Compound & Space group & System & Method & Density of states within about 0.4 eV of the Fermi level [states/eV per atom] \\
\hline
tetragonal BaPd2GeAs & I4/mmm & Ge_As^{0} center, 30-atom simulation cell & r2SCAN meta-GGA & 0.432 \\